Computed values

## dilithium tungstate (Fd3̄m, no. 227), (001)-plane biaxial strain: -2.4%
DFT-PBEsol results
ρ: 5.910 g/cc
average distance from each atom to its closest neighbor: 1.870 Å
minimum distance from O to its nearest neighbors: 1.793 Å
longest O–neighbour distance in the first coordination sphere: 1.793 Å
ε⊥ (normal to the (001) plane): 2.822 %

## BaVGe₃O₉ (P6̄c2, no. 188)
PBE+U results
net magnetization: 0.00 μB/atom

## ordered Sc₀.₅In₀.₅N (P3m1, no. 156), (0001)-plane biaxial strain: +1.5%
DFT-PBEsol results
remark: without LO-TO splitting
ω_max(Γ): 545 1/cm

## VTa₂NbO₈ (Cmm2, no. 35), (001)-plane biaxial strain: +2%
DFT-PBEsol results
longest O–neighbour distance in the first coordination sphere: 2.105 Å
ε⊥ (normal to the (001) plane): -1.940 %

## MnSeO3F (P21/c)
PBE+U results
net magnetization: 0.67 μB/atom

## Al₂TaNbO₈ (Cm, no. 8), (001)-plane biaxial strain: +0.75%
DFT-PBE results
longest Al–neighbour distance in the first coordination sphere: 1.998 Å
ε⊥ (normal to the (001) plane): -0.445 %

## CsCl-type indium(II) selenide
DFT-PBEsol results
average Fermi velocity: 8.019 10⁵ m/s
relative energy vs. the I4/mcm polymorph: 197.2 meV atom⁻¹

## Sc₂InAlO₆ (R3, no. 146)
DFT (LDA) results
harmonic mean of the directional hole effective masses: 1.624 m_e